1. (2×1) Si(100) with one hydrogen atom chemisorbed on each atom of the surface dimers, etch step (*Si)2(*SiH)Si(CH3) + H2O(g) → (*Si)2Si(CH3)(OH) + *SiH2 (H2O breaking the Si-Si dimer bond), 1.18 nm² cell: rev-vdW-DF2//r2SCAN+rVV10 (remark: not checked against measurements) ΔE_ads prior to reaction (< 0 when bound) -0.18 eV, energy change on forming the product from the separated reactants -0.60 eV
2. SiO2(101) (α-cristobalite, 4.9 single silanols/nm²), reaction O-SiH(NMe2)2* + NH2 → O-SiH(NMe2)(NMeCH2)* + NH3 (hydrogen abstraction by a radical; following O-H* + SiH(NMe2)3 → O-SiH(NMe2)2* + HNMe2; the grafted Si is bonded to one O of the surface), 1.63 nm² cell: HSE06-D3(BJ)//r2SCAN+rVV10 (remark: not checked against measurements; no other adsorption site was searched) ΔE_ads of the pre-reaction complex (negative when bound) -0.23 eV